First-principles data

When a surface Si atom (bonded to 3 C, and to O of the adsorbate; 0.1 Å below the adsorbate-free surface's top heavy atom) beside intact adsorbed MeOH on clean hexagonal 4H-SiC(112̄0) (adsorbate coverage of 0.93 per nm²) is calculated with r2SCAN on r2SCAN+rVV10 geometries (remark: at best metastable, as a reacted form is lower), the Bader effective charge of silicon in the ground state is 2.84 e and the Si Bader charge (core-hole state, incl. hole charge) is 2.11 e.

We ran r2SCAN on r2SCAN+rVV10 geometries on a surface Si atom (bonded to F and 3 O, and to N of the adsorbate; 1.4 Å below the adsorbate-free surface's top heavy atom) beside intact adsorbed NH3 on a-SiO₂ (4.1 F/nm²) (adsorbate coverage of 0.69 per nm²) (remark: one small patch, and a learned potential made the glass; the surface is metastable, as it has a lower form) and found that its Bader effective charge of silicon in the ground state is 3.25 e and its Si Bader charge (core-hole state, incl. hole charge) is 3.45 e.

We ran r2SCAN on r2SCAN+rVV10 geometries on a Si atom (bonded to 4 Br, and to 2 O of the surface) of intact adsorbed SiBr4 on a-HfO₂ (6.7 OH/nm²) (adsorbate coverage of 0.84 per nm²) (remark: one small patch, and a learned potential made the glass; at best metastable, as a reacted form is lower) and found that its Bader effective charge of silicon in the ground state is 2.72 e, its Si Bader charge (core-hole state, incl. hole charge) is 1.94 e and its change in adsorbate Bader electron population from the ground state to the core-hole state (overestimates electron transfer) is 0.37.

We ran r2SCAN on r2SCAN+rVV10 geometries on a surface Si atom (bonded to H and 2 Si, and to O of the adsorbate; 1.4 Å below the adsorbate-free surface's top heavy atom) beside reacted SOCl2 (split into Cl2S (with no bond to the surface) and O (on Si)) on OH/H-terminated Si(100)-(2×1) (one of each per dimer, all OH on the same side of the dimer row) (adsorbate coverage of 0.85 per nm²) (remark: the surface is metastable, as it has a lower form; other products may be lower) and found that its Bader effective charge of silicon in the ground state is 1.52 e and its Si Bader charge (core-hole state, incl. hole charge) is 0.47 e.